PBE0-D3(BJ)//ωB97X-D3(BJ) predicts that the gas-phase ion-pair formation e⁻ + LaCl3(thf) → LaCl3⁻ + THF⁺ + e⁻ (thf: tetrahydrofuran) (remark: not checked against measurements) has a thermodynamic threshold (T = 0 K) of 8.92 eV. r2SCAN-D4//ωB97X-D3(BJ) gives the gas-phase dissociative ionization e⁻ + HfCl(NMe2)3 → HfCl(NMe2)2 + NMe2⁺ (rearranged) + 2 e⁻ (remark: not checked against measurements) a thermodynamic threshold (T = 0 K) of 9.95 eV. ωB97M-V//ωB97X-D3(BJ) predicts that the gas-phase dissociative electron attachment e⁻ + SnF(hmds) → SnF + hmds⁻ (hmds: bis(trimethylsilyl)amido) (remark: not checked against measurements) has a thermodynamic threshold (T = 0 K) of 0.96 eV. CCSD(T)//ωB97X-D3(BJ) gives the gas-phase dissociative ionization e⁻ + Rh(NMe2)2 → Rh(NMe2) + NMe2⁺ (rearranged) + 2 e⁻ (remark: not checked against measurements) a thermodynamic threshold (T = 0 K) of 8.71 eV. r2SCAN-D4//ωB97X-D3(BJ) gives the gas-phase ion-pair formation e⁻ + VCl3(OtBu) → VCl2(OtBu)⁺ + Cl⁻ + e⁻ (remark: not checked against measurements) a thermodynamic threshold (T = 0 K) of 7.71 eV. r2SCAN-D4//ωB97X-D3(BJ) predicts that the gas-phase dissociative ionization e⁻ + NbCl4(OSiMe3) → NbCl4 + OSiMe3⁺ (rearranged) + 2 e⁻ (remark: not checked against measurements) has a thermodynamic threshold (T = 0 K) of 10.21 eV. r2SCAN-D4//ωB97X-D3(BJ) predicts that the gas-phase ion-pair formation e⁻ + Te(NH2)(NHtBu) → Te(NH2)⁻ + NHtBu⁺ (rearranged) + e⁻ (remark: not checked against measurements) has a thermodynamic threshold (T = 0 K) of 5.47 eV. B2GP-PLYP-D3(BJ)//ωB97X-D3(BJ) predicts that the gas-phase dissociative electron attachment e⁻ + Ti(vinyl)(NMe2)3 → Ti(vinyl)(NMe2)2 + NMe2⁻ (remark: not checked against measurements) has a thermodynamic threshold (T = 0 K) of 3.24 eV.